r2SCAN+rVV10 run on Mo(110), with half a layer of O in threefold hollows (2×1), band of the in-plane vibration of H bonded to three Mo (the lower in wavenumber of 2 such; one mode per cell) at the reacting site after the step N2H4 → NHNH2* + H* (N2H4 dissociates at a bond to H), 1.1 nm² cell (remark: not checked against measurements; the product may have lower forms) finished: infrared intensity (per cell, field normal to the surface) = 0.8 km/mol
BEEF-vdW on rev-vdW-DF2 geometries run on unmodified nickel (111), ordered monolayer of the phosphonic acid C18H39O3P (R-PO(OH)2 → RPO3H* + ½ H2, R = octadecyl) (remark: this kind of calculation missed its lab check) finished: packing density with the lowest energy per molecule (out of 3.21, 3.85 and 4.81) = 3.21 molecules/nm²
HSE06 hybrid DFT run on bixbyite In2O3, complex of a titanium-for-indium substitution and a nitrogen-for-oxygen substitution (Ti_In–N_O), charge +1, spin 1/2, on the In site with 6 O at a mean 2.19 Å, about C1 symmetry, nucleus: In with 5 O at 2.09 to 2.20 Å and 1 N at 2.50 Å, 2.5 Å from the atom with the most spin (remark: this charge is never the stable one; the isotropic part lacks core polarization) finished: principal ¹¹⁵In hyperfine value (smallest in size) = -181 MHz, principal ¹¹⁵In hyperfine value (middle in size) = -212 MHz, principal ¹¹⁵In hyperfine value (largest in size) = -215 MHz
transition-state theory on r2SCAN on r2SCAN+rVV10 geometries run on amorphous Al3O3N, one Kr atom (remark: not checked against measurements; a learned potential made the glass; uncertain by an order of magnitude or more; a real film may be far more permeable; in some cells a lower path may be missing, or what the saddle joins is unconfirmed, or the top is approximate, as no saddle converged, or the gas only turns or shifts at the saddle, or one of the path's saddles is unconfirmed, so the barrier may be too low) finished: log10 of the permeability in mol/(m s Pa) (dilute gas, 25 °C, median over 5 cells) = -133.8, log10 of the permeability in mol/(m s Pa) (dilute gas, 200 °C, median over 5 cells) = -89.8, log10 of the permeability in mol/(m s Pa) (dilute gas, 400 °C, median over 5 cells) = -67.4
DFT (PBEsol) run on cubic Y2O3, titanium interstitial (Ti_i), in the lowest form on its migration path (remark: depends on the cell's size; not checked against measurements) finished: relaxation volume (charge +4, Fermi level at the valence band top) = 21.4 Å³, relaxation volume (charge +4, Fermi level at the conduction band bottom) = 37.8 Å³
RPBE//r2SCAN+rVV10 run on otherwise H-terminated Ge(001)-(2×1), reaction InCl3(g) → InCl2* + Cl* (dissociative adsorption) at the two atoms of one dimer (bare Ge and bare Ge), 2.56 nm² cell (remark: not checked against measurements) finished: reaction energy (from the separated reactants to the product) = -1.37 eV
r2SCAN meta-GGA run on m-HfO2(-111) (bare, then O exchanged for 2 F, 1.5/nm²), recoil ejection of HfF from the surface, kick along the outward normal to the group HfF as a whole with ligands that it shared with its neighbours, which has 6 Hf-O and 1 F-Hf bonds to the surface and whose Hf lies 1.93 Å below the highest atom, 1.31 nm² cell at 0 K finished: mean length of its Hf-O bonds to the surface (before the kick) = 2.15 Å, length of its F-Hf bond to the surface (before the kick) = 2.15 Å, Hf-F bond length within the group (before the kick) = 2.10 Å, total Bader charge of the group (before the kick) = 1.91 e, Bader charge of the kicked Hf (before the kick) = 2.66 e, mean Bader charge of the Hf bonded to it (before the kick) = 2.67 e
ωB97M-V//ωB97X-D3(BJ) run on gas-phase protolysis MoO2(acac)2 + CH3OH → MoO2(CH3O)(acac) + Hacac, Hacac: acetylacetone (enol), acac: acetylacetonate (remark: this method missed its lab check on transition metals' reaction enthalpies) finished: reaction enthalpy at 298 K = 25.8 kJ/mol, Gibbs energy of reaction at 100 °C and 1 bar = 13.0 kJ/mol, Gibbs energy of reaction at 200 °C and 1 bar = 9.3 kJ/mol, Gibbs energy of reaction at 300 °C and 1 bar = 5.7 kJ/mol, Gibbs energy of reaction at 400 °C and 1 bar = 2.1 kJ/mol